When Li2Au3F6 (C2/m) is calculated with SevenNet-0 (machine-learned potential), the formation energy is -1.36 eV atom⁻¹.